free-standing 8-cation-layer film of hexagonal P-3m1 La<sub>2</sub>O<sub>3</sub> with (11-20) faces, indexed with a = 3.9 Å, b = 3.9 Å, c = 6.1 Å, coverage of 2 H<sub>2</sub>O per 41 Å² on each surface / r2SCAN+rVV10 (remark: not checked against measurements) / energy relative to the bulk hexagonal (P-3m1) phase and free H2O at 0 K -8.1 meV per cation